At the MACE-MPA-0 (machine-learned potential) level, Ca6PdSb2Au3 (Immm) shows a G_VRH of 19.99 GPa, a VRH Young's modulus of 51.70 GPa, a maximum zone-centre vibrational frequency of the computational cell of 184.2 1/cm, an energy relative to the composition-weighted average of Ca2PdAu and Ca2SbAu in their Fm-3m forms of 7.675 meV/atom, an isotropic Poisson ratio (VRH) of 0.293 and a longitudinal wave velocity of the polycrystalline aggregate of 3.280 km s⁻¹. At the hybrid DFT (HSE06) level, LaMg6In2 (P4/mmm) (using the SrMg6In2 cell parameters) (remark: without LO-TO splitting) shows an ω_max(Γ) of 238 1/cm. According to hybrid DFT (HSE06), Cs3TaS2Se2 (Fmm2) ((001) in-plane biaxial strain of +2%, no out-of-plane cell relaxation) has a lowest ω_opt(Γ) (< 0 if imaginary) of 30.75 1/cm. According to DFT (r2SCAN), B3AlNSb3 (R3m) has a volume of 17.2 Å³ per atom.